DFT results

intermetallic CaGa2(10-10) surface in P6_3/mmc, d_slab = 7.7 Å | DFT (LDA) (remark: doubtful: it includes the strain energy of another functional's geometry) | surface energy γ 1.60 J/m2
In2SbBi(010) surface in P2_1/m, d_slab = 4.8 Å | DFT (LDA) (remark: doubtful: it includes the strain energy of another functional's geometry) | surface energy γ 0.48 J/m2
IrCoSi2 (iridium cobalt silicide) in P2_1, (001) face, d_slab = 9.2 Å | MACE-MPA-0+D3(BJ) (machine-learned potential) | surface energy γ 2.57 J/m2
TlBiSeTe(11-20) surface in R3m, d_slab = 4.4 Å | DFT (LDA) (remark: doubtful: it includes the strain energy of another functional's geometry) | surface energy γ 0.35 J/m2
A-type Sc2O3(0001) surface, d_slab = 11.1 Å | DFT-PBE (remark: doubtful: it includes the strain energy of another functional's geometry) | surface energy γ 0.36 J/m2
TaRu2Al in P4/mmm, (110) surface, 8.8 Å film | MACE-MPA-0 (machine-learned potential) | surface energy γ 2.25 J/m2
PtNiSi2 (platinum nickel silicide) in Pmn2_1, (010) face, d_slab = 10.8 Å | DFT-PBE | surface energy γ 1.72 J/m2
ordered W0.5Mo0.5(010) surface in Cmmm, d_slab = 11.2 Å | DFT-PBEsol (remark: doubtful: it includes the strain energy of another functional's geometry) | surface energy γ 3.35 J/m2
monoclinic TiO(010) surface, d_slab = 8.3 Å | SevenNet-0 (machine-learned potential) | surface energy γ 0.77 J/m2
Ga3P2As(010) surface in Imm2, d_slab = 11.8 Å | SCAN (remark: doubtful: it includes the strain energy of another functional's geometry) | surface energy γ 0.90 J/m2
ordered AlAs0.75Sb0.25(010) surface in Cm, d_slab = 8.2 Å | DFT-r2SCAN | surface energy γ 0.75 J/m2
MoReS2Te2(110) surface in Imm2, d_slab = 10.2 Å | DFT-r2SCAN (remark: doubtful: it includes the strain energy of another functional's geometry) | surface energy γ 0.45 J/m2
In5P2AsSb2(11-20) surface in R3m, d_slab = 6.5 Å | MACE-MPA-0+D3(BJ) (machine-learned potential) | surface energy γ 0.61 J/m2
intermetallic RuNi(100) surface in C2/m, d_slab = 8.3 Å | SevenNet-0 (machine-learned potential) | surface energy γ 2.17 J/m2
MgZn2O3 in Cmc21, (110) surface, 9.7 Å film | DFT-PBEsol (remark: doubtful: it includes the strain energy of another functional's geometry) | surface energy γ 1.15 J/m2
YSc4N5 (yttrium scandium nitride) in C2/m, (100) face, d_slab = 18.8 Å | PET-OMAD-S (machine-learned potential) | surface energy γ 2.99 J/m2